Calculated properties

| crystal | case | theory | remark | isotropic HFCC for ¹³C [MHz] | ¹³C anisotropic hyperfine parameter b (A∥ = a + 2b) [MHz] | integrated spin magnetization in the atom's Voronoi volume [electrons] |
|---|---|---|---|---|---|---|
| 4H-silicon carbide | P–vacancy defect pair (P<sub>C</sub>–V<sub>C</sub>), 4H polytype, charge 0, spin 1/2, on the hexagonal site of C and the quasi-cubic site of C, about Cs symmetry, nucleus: C with 4 Si at 1.88 to 1.92 Å, 1.92 Å from the atom with the most spin, mean of 2 alike | PBEsol on HSE06 geometries | this charge is never the stable one | 26.5 | 7.16 | 0.071 |